Simulation summary

Within DFT (r2SCAN), YIrGaAl4 (P4/mmm, tetragonal) is found to have a resistivity times mean free path along worst axis of 38.6 ×10⁻¹⁶ Ω m².